We ran PBE on dihafnium sulfide (Hf₂S) in P6₃/mmc (-0.8% biaxial strain in the (0001) plane) and found that its a-axis lattice constant is 3.359 Å, its lattice constant c is 11.88 Å, its ρ_calc is 11.13 g/cm³, its mean NN distance is 2.630 Å, its shortest S nearest-neighbour distance is 2.630 Å and its maximum first-shell bond length around sulfur is 2.630 Å. When unstrained Hf2S (P63/mmc) is measured, the density is 11 g/cm³ (x-ray). When unstrained Hf2S (anti-2Ha-NbS2 type, P63/mmc) is measured, a = 3.37, c = 11.79 Å. We ran r2SCAN on hexagonal lanthanum chloride in P6₃/m and found that its temperature of fusion (T_fus) is 918.6 K. In experiments on it, the melting point is 862 °C (hexagonal). When antifluorite magnesium stannide (at 1.5 GPa) is calculated with r2SCAN, the a-axis lattice constant is 6.683 Å, the ρ_calc is 3.723 g/cm³, the mean NN distance is 2.894 Å, the shortest Mg nearest-neighbour distance is 2.894 Å, the maximum first-shell bond length around magnesium is 2.894 Å and the volume change is -2.963 %. Measurements on Mg2Sn (Fm-3m) at ambient pressure find a = 6.75 Å (300 K). Measurements on Mg2Sn (antifluorite, Fm-3m) at ambient pressure find a density of 3.53 g/cm³. When BaZn in Pm3̄m is calculated with PBE, the average DOS within approximately ±0.2 eV of the Fermi level is 0.775 states/eV per atom, the Fermi velocity averaged over the Fermi surface is 5.988 10⁵ m/s, the Hill-averaged shear modulus GH is 15.71 GPa, the isotropic Young's modulus in the Voigt–Reuss–Hill (VRH) scheme is 37.54 GPa, the single-crystal elastic constant C11 is 40.01 GPa and the single-crystal elastic constant C12 is 10.75 GPa. When yttrium niobate (YNbO₄) in P4̄m2 (at 5 GPa) is calculated with vdW-DF (remark: doubtful), the electron effective mass is 0.64 mₑ. When Fe2Se3O9 in P63/m (+1.5% uniaxial strain along [0001]) is calculated with PBEsol (remark: not the ground state), the electron effective mass is 1.72 mₑ. We ran PBE on a 2D sheet of tin monoselenide (SnSe) (-1% biaxial strain in its plane) and found that its CBM depth below vacuum is 3.42 eV. When Bi₂RuFeO₆ in R3 (+3.6% uniaxial strain along [0001]) is calculated with r2SCAN, the average DOS within approximately ±0.2 eV of the Fermi level is 0.588 states/eV per atom, the spin polarization near the Fermi level is 4.95 % and the maximum site-projected spin moment is 3.923 μ_B. When Al2PSb in R3m is calculated with LDA (remark: doubtful: the gap is so narrow that the bands may be inverted), the orientationally averaged effective hole mass (harmonic average) is 0.204 mₑ. When TiSiN₂O in Cc is calculated with SevenNet-0 (machine-learned potential), the Hill-averaged shear modulus GH is 40.23 GPa, the isotropic Young's modulus in the Voigt–Reuss–Hill (VRH) scheme is 107.5 GPa, the VRH Poisson's ratio is 0.336, the polycrystalline longitudinal sound velocity is 7.702 km/s, the polycrystalline shear wave velocity is 3.826 km/s and the Debye temperature from elastic constants is 524.3 K. When Na2ZnMnO4 in P-6m2 is calculated with SevenNet-l3i5 (machine-learned potential), the Hill-averaged shear modulus GH is 22.40 GPa, the isotropic Young's modulus in the Voigt–Reuss–Hill (VRH) scheme is 59.74 GPa, the single-crystal elastic constant C11 is 92.96 GPa, the single-crystal elastic constant C12 is 64.25 GPa, the single-crystal elastic constant C13 is 39.58 GPa and the single-crystal elastic constant C33 is 76.80 GPa. We ran PBEsol on Ag7Cd in Cmmm and found that its maximum first-shell bond length around silver is 2.909 Å.